Within hybrid DFT (HSE06), trigonal calcium hafnium fluoride (CaHfF6) (space group P-31c) is found to have a volume of 18.2 Å3/atom.

HgZnPo2 (space group I-42d) was studied in r²SCAN+rVV10, where its magnetic moment equals 0.00 μB per atom.

orthorhombic erbium scandium oxide (ErScO3) (space group Pnma) was studied in DFT-PBE, where its volume equals 12.3 Å3/atom.

HgCd2I6 (space group F222) was studied in DFT-PBE, where its magnetic moment equals 0.00 μB per atom.

Within hybrid DFT (HSE06), triclinic ordered Rb0.5Li0.5NO3 (space group P1) is found to have a theoretical direct gap Eg^dir of 5.15 eV.

Within DFT (r2SCAN), cubic thallium silver oxide (TlAg3O3) (space group I4132) is found to have a crystallographic density Dx of 6.88 g/cm^3, an energy relative to the most stable decomposition products of 170 meV per atom, an atomization energy per atom of 2.95 eV atom⁻¹ and a N(EF) of 0.22 per eV per atom.

Sr2YbSbO6 (space group P21/c) was studied in DFT-PBEsol, where its f-electron excitation energy to the unoccupied bands in the Hubbard-I approximation equals 7.2 eV.

FeF2·2H2O (space group Immm) was studied in r²SCAN+rVV10, where its volume equals 8.9 Å3/atom.